Simulation summary

Task: estimate the r2SCAN ΔSCF on r2SCAN+rVV10 geometries result for a surface Zn atom (bonded to 2 F and O, and to S of the adsorbate; 0.2 Å below the adsorbate-free surface's top heavy atom) beside intact adsorbed EtSH on wurtzite ZnO(10-10) fluorinated to 11.9 F/nm² (coverage 0.75 × 10¹⁴ cm⁻²) (remark: its lab check passed, but had no case like this; the surface is metastable, as it has a lower form; its calibration, in a metal, may not carry over; a bond of the surface opens).
Answer: core-level Zn 2p3/2 binding energy (from the vacuum level of the adsorbate-free surface, calibrated to one measured line) 1028.74 eV